Calculated properties

Q: What does DFT-PBEsol give for the (010) surface plane of Al₃Ag (R3̄m) (4.3 Å thick film)?
A: The density of states within about 0.2 eV of the Fermi energy is 0.423 states/eV per atom.

Q: What does PET-OMat-S (machine-learned potential) give for the (101̄0) surface plane of NbTa₂N₃ (P6̄2c) (13.5 Å thick film)?
A: The surface energy γ is 2.7 J m-2.

Task: estimate the DFT-PBEsol result for the Ta_Nb defect in NbSiC₂ (P6₃mc) (sublattice concentration 1/8).
Answer: unit cell dimension a 3.186 angstrom, unit cell dimension c 11.04 angstrom, mean dopant-site bond length (CN = 4) 2.067 angstrom and lattice volume change on a per-atom basis 0.072 %

Q: What does DFT-PBE give for CaCdF4 (P4/mmm)?
A: The density is 4.565 g cm⁻³, the ⟨d_NN⟩ is 2.380 angstrom, the average distance from Ca to its 8 nearest neighbors is 2.380 angstrom and the average distance from Cd to its 8 nearest neighbors is 2.382 angstrom.

Task: estimate the AM05 result for the (010) surface plane of SiSn (Cm) (H-terminated 6.3 Å slab).
Answer: ionization potential (IP) 4.5 eV

Task: estimate the HSE06@PBE result for a 2D sheet of Hf₃S₄Se₂ (C2/m) (1-layer-thick film).
Answer: theoretical bandgap 1.6 eV

Task: estimate the DFT (r2SCAN) result for AlInYN₃ (Cm) (remark: doubtful).
Answer: reciprocal of the direction-averaged inverse hole effective mass 1.993 m₀

Task: estimate the PBE+D3 result for the Hg_Au defect in AuPS₄ (I4̄) (sublattice concentration 1/4).
Answer: theoretical maximum gap around the Fermi energy 0.693 eV and theoretical energy gap between occupied and unoccupied states 0.000 eV

Q: What does MEAM (force field) give for the (100) surface of NiCu5 (C2/m) (11.4 Å film)?
A: The surface energy γ is 1.4 J m-2.

Task: estimate the DFT-PBE result for the (0001) surface plane of covellite copper monosulfide (5.4 Å thick film) (remark: doubtful: it includes the strain energy of another functional's geometry).
Answer: surface energy γ 0.6 J m-2

Task: estimate the DFT-PBE result for the (001) surface plane of simple cubic germanium (10.8 Å thick film).
Answer: ⟨d_NN⟩ 2.611 angstrom, slab thickness between the outermost nuclei 7.893 angstrom and minimum atomic pair distance r_min 2.611 angstrom

Q: What does MACE-MPA-0 (machine-learned potential) give for ZrTiGe2Si2 (C2) (remark: without LO-TO splitting)?
A: The highest phonon wavenumber at q = 0 (without LO–TO splitting) is 314 cm^-1.

Task: estimate the DFT-PBE result for Ga₂PAs (Pmc2₁).
Answer: E_form -0.4 eV atom⁻¹

Task: estimate the DFT (LDA) result for the (010) surface plane of Ga₂ZrScGe₂ (Amm2) (3.9 Å thick film) (remark: doubtful: it includes the strain energy of another functional's geometry).
Answer: surface energy γ 1.5 J m-2

Q: What does DFT-PBEsol give for the Pb_In defect in alpha′-InAg₃ (sublattice concentration 1/8)?
A: The density of states within about 0.4 eV of the Fermi energy is 0.325 states/eV per atom.

Task: estimate the hybrid DFT (HSE06) result for the Oᵢ (q = 0) defect in InScN₂ (P3m1) (supercell of 36 atoms).
Answer: theoretical maximum gap around the Fermi energy 2.460 eV and theoretical energy gap between occupied and unoccupied states 2.460 eV

Task: estimate the SevenNet-0 (machine-learned potential) result for Al₂Ni₂CoTi (P3m1).
Answer: G_H 41.27 GPa, Young's modulus E in the Hill approximation 114.8 GPa, second-order elastic constant C11 249.8 GPa, second-order elastic constant C12 153.5 GPa, second-order elastic constant C13 122.9 GPa and second-order elastic constant C33 273.5 GPa

Task: estimate the AM05 result for the (010) surface plane of MoWGeSi₃ (Amm2) (9.1 Å thick film) (remark: doubtful: it includes the strain energy of another functional's geometry).
Answer: surface energy γ 2.4 J m-2

Task: estimate the DFT-PBEsol result for the (112̄0) surface plane of WHfC (P3m1) (6.2 Å thick film).
Answer: surface energy γ 3.3 J m-2

Task: estimate the DFT (LDA) result for the (100) surface plane of SnHfO₄ (P2₁/m) (11.3 Å thick film).
Answer: electron affinity χ 5.2 eV

Q: What does PW91 give for a slab cut parallel to the (0001) plane of vanadium disilicide (VSi₂) (thickness: approx. 8 Å)?
A: The density of states within about 0.2 eV of the Fermi energy is 0.647 states/eV per atom, the spin polarization around the Fermi energy is -6.95 % and the highest spin magnetic moment among all atomic sites is 0.899 μ_B.

Q: What does DFT-PBE give for the V_N (q = 0) defect (next to 3 Mo and 3 Ti) in Al₂MoTi₃N₂ (P3m1) (supercell of 32 atoms)?
A: The average outward relaxation of the first-neighbor shell around the defect is -0.033 angstrom and the maximum host-atom displacement Δr_max is 0.065 angstrom.

Task: estimate the PBE+D3(BJ) result for a 2D sheet of CdGeI₄ (Pm) (2 layers thick).
Answer: ionization potential (IP) 5.8 eV

Task: estimate the DFT-PBEsol result for InAlSc₃N₅ (Imm2).
Answer: average distance from Al to its 6 nearest neighbors 2.148 angstrom